{"formula": "MgY2O4", "sg": "#139", "xc": "DFT-PBEsol", "calculated lowest direct band-gap energy E_dir [eV]": 3.112}
{"formula": "ZrTaNbSi6", "sg": "#3", "xc": "PET-OMAD-S (machine-learned potential)", "min. optical phonon freq. at Γ (imag. as negative) [1/cm]": 117.6}
{"formula": "CoNi3B2", "sg": "#5", "case": "biaxial ε∥ = -2.4%, (100) plane", "xc": "DFT-PBE", "longest B–X distance (X = first-shell neighbor) [Å]": 2.167, "relative change in the (100) interplanar spacing [%]": 2.620}
{"formula": "Ni3Zn3Pb2", "sg": "#25", "xc": "MACE-MPA-0 (machine-learned potential)", "bulk elastic modulus [GPa]": 57}
{"formula": "AlB3N4", "sg": "#187", "case": "under 8 GPa", "xc": "PBE0", "calculated lowest direct band-gap energy E_dir [eV]": 5.743}
{"formula": "MoAu7", "sg": "Fm-3m", "xc": "DFT-PBEsol", "crystal density [g cm⁻³]": 17.92, "mean nearest-neighbour distance [Å]": 2.891, "cell parameter a [Å]": 8.176, "mean Mo-site bond distance (CN = 12) [Å]": 2.891}
{"formula": "W3Mn3Pt2", "sg": "#187", "case": "biaxial ε∥ = +3%, (11-20) plane", "xc": "PET-OMat-S (machine-learned potential)", "strain energy [meV/atom]": 22.51, "average of the two in-plane principal stresses (tension taken as positive) [GPa]": 5.520}
{"formula": "TiMo", "sg": "#67", "xc": "PET-MAD-S 1.6 (machine-learned potential)", "E_form [eV atom⁻¹]": 0.0}
{"formula": "ordered Hf0.25Zr0.25Ti0.5N", "sg": "#12", "xc": "r2SCAN+D3(BJ)", "remark": "doubtful: it includes the strain energy of another functional's geometry", "E_form [eV atom⁻¹]": -2.0}
{"formula": "zinc-blende cadmium telluride", "case": "using the HgTe cell parameters", "measured": "unstrained CdTe (cubic, F-43m): electron mass = 0.096 m_e", "xc": "DFT-PBE", "me* [m₀]": 0.06}
{"formula": "NbSe2 (niobium diselenide)", "sg": "#166", "xc": "GFN1-xTB (tight binding)", "min. optical phonon freq. at Γ (imag. as negative) [1/cm]": 108.4}
{"formula": "Al4SnO8", "sg": "#12", "case": "biaxial ε∥ = -0.75%, (001) plane", "xc": "SevenNet-0 (machine-learned potential)", "atomic volume [Å³/atom]": 11}